Calculated properties

DFT (PBEsol) predicts that Zr₃Ti₂Si₃ (space group Cmcm, #63) has a DOS near EF (about ±0.4 eV) of 0.863 states/eV per atom.
DFT (r2SCAN) predicts that K₄NiO₄ (space group C2/m, #12) (spins alternating (110) planes) has a volume per atom of 18 Å^3/atom.